Formula	Symmetry	System	Method	Remark	Binding energy E<sub>b</sub> in the most energetically favorable arrangement identified (positive values indicate attraction) [eV]
NiSi	Pnma	Ge-C pair (Ge on Si's site and C off-centre on a vacant Ni site), MnP type structure, 96-site supercell	RPBE on rescaled r2SCAN geometries	not checked against measurements; may include binding to the vacancy beside C	0.150